Simulation summary

## wolframite-type MgMoO₄
DFT (r2SCAN) results
remark: doubtful: it includes the strain energy of another functional's geometry
energy relative to the Cmcm structure: -7.76 meV/atom